First-principles data

According to ωB97X-D3(BJ), gaseous AsS2⁺ (singlet, rearranged, cation of: arsenic disulfide) has a shortest As-S distance of 2.104 Å and a S-As-S angle of 62 degrees.